Calculated properties

At the r²SCAN level, interstitially dissolved N at the [1-10] symmetric tilt Σ3 (112) grain boundary in CsCl-type IrAl (one solute per 0.88 nm² of boundary area) (remark: not checked against measurements) shows a most negative segregation energy from an interstitial site in bulk IrAl (negative if segregation is favoured) of -2.16 eV.